PET-OMAD-S (machine-learned potential) gives K2ZrTiO6 (Cm) (+1.6% uniaxial strain along [100]) a ΔE vs. the undeformed cell of 1.008 meV atom⁻¹ and an applied uniaxial stress (σ > 0 for tension) of 1.536 GPa.